formula & symmetry & system & functional & result & experimental value \\
\hline
MoNbWC3 & P3m1 & - & SCAN & electronic density of states near the Fermi level (within about 0.2 eV) 0.406 states/eV per atom & - \\
akimotoite (magnesium metasilicate) & R-3, #148 & - & PBE+D3(BJ) & heat of formation -2.84 eV atom⁻¹ & formation enthalpy = -1486.6 kJ/mol, or -3.0815 eV/atom (ilmenite, 298 K) \\
NaLiCo$_{2}$O$_{4}$ & P2/m, #10 & - & GGA-PBE & mean atomic volume 9.0 Å^3/atom & - \\
Hg$_{4}$SnGeSe$_{8}$ & C2, #5 & uniaxially strained by +3.6% along [010], zero transverse strain & GGA-PBE & energy relative to the unstrained structure 3.602 meV per atom; uniaxial stress σ (positive in tension) 1.072 GPa & - \\